Simulation summary

Pt3PdGe2Si2 [Pm] by PET-MAD-S 1.6 (machine-learned potential) -> E_f -0.55 eV atom⁻¹